DFT results

V_Ge× (site 3 of 3) in ordered Ge1.5Si1.5N4 [Pm] (28-atom cell) was studied in RPBE+D3, where its total magnetization of the cell equals 4.003 μ_B and its maximum local spin moment equals 0.674 μ_B. N_O (next to 1 W) in ordered W0.5Mo0.5O3 [P4cc] (1 in 24) was studied in DFT (r2SCAN), where its total magnetization of the cell equals 1 μ_B and its maximum local spin moment equals 0.538 μ_B. Al_Si in MoCoSi [F-43m] (25% Al) was studied in DFT (PBE), where its total magnetization of the cell equals 1.15 μ_B and its maximum local spin moment equals 0.170 μ_B. A neutral In vacancy (site 4 of 5) in In5As2Sb3 [Cm] (30-atom cell) was studied in BLYP (remark: doubtful: the moment doesn't fit the electron count, so bands are partly filled on this k-mesh), where its total magnetization of the cell equals 0.547 μ_B and its maximum local spin moment equals 0.147 μ_B. Within HSEsol, Sb substituting for Ti in tetragonal PbTiO3 [P4mm] (under +2% of biaxial strain in the (001) plane, 1 in 8) (remark: doubtful) is found to have a total magnetization of the cell of 1 μ_B. Within DFT (LDA), Ag_Cd in hexagonal cesium cadmium tribromide (1 in 6) (remark: doubtful) is found to have a total magnetization of the cell of 1 μ_B. A neutral H interstitial in LaYGeO5 [Pc] (32-atom cell) was studied in DFT (r2SCAN), where its total magnetization of the cell equals 1 μ_B and its maximum local spin moment equals 0.128 μ_B. Within DFT (PBE), V_C× (6-fold site) in Al4C3 (tetraaluminium tricarbide) [C2/m] (under +1.2% of biaxial strain in the (11-20) plane, 28-atom cell) (remark: doubtful) is found to have a total magnetization of the cell of 0.001 μ_B. Within rev-vdW-DF2, Mo_Se× in ordered MoS1.5Se0.5 [P-6m2] (36-atom cell) (remark: doubtful: the moment doesn't fit the electron count, so bands are partly filled on this k-mesh) is found to have a total magnetization of the cell of 1.876 μ_B and a maximum local spin moment of 1.423 μ_B. Within DFT (r2SCAN), Fe_Ga in zinc-blende gallium mononitride (1 in 16) is found to have a total magnetization of the cell of 5 μ_B and a maximum local spin moment of 3.595 μ_B. Within revPBE+D3(BJ), a neutral Sb vacancy (site 3 of 3) in BiSb3Se2Te4 [Cm] (30-atom cell) (remark: doubtful) is found to have a total magnetization of the cell of 0.402 μ_B and a maximum local spin moment of 0.027 μ_B. Ga_Si in ordered Ge0.5Si0.5O2 [I-4] (under +2.25% of biaxial strain in the (001) plane, 1 in 4) was studied in DFT (PBE), where its total magnetization of the cell equals 1 μ_B and its maximum local spin moment equals 0.170 μ_B. A neutral Ga vacancy in Al4GaN5 [R3m] (40-atom cell) was studied in DFT (PBEsol), where its total magnetization of the cell equals 1 μ_B and its maximum local spin moment equals 0.407 μ_B. F_i× in Sn2GeSi3N8 [Imm2] (28-atom cell) was studied in DFT (PBE) (remark: doubtful), where its total magnetization of the cell equals 0.286 μ_B and its maximum local spin moment equals 0.025 μ_B. Within DFT (PBEsol), Cd substituting for Tl in a sheet of TlGeF3 (1 in 4) is found to have a total magnetization of the cell of 1 μ_B and a maximum local spin moment of 0.267 μ_B. As_O (next to 1 Al and 2 Nb) in AlNbO4 (aluminum orthoniobate) [Cmmm] (1 in 16) was studied in DFT (LDA), where its total magnetization of the cell equals 0.998 μ_B and its maximum local spin moment equals 0.246 μ_B.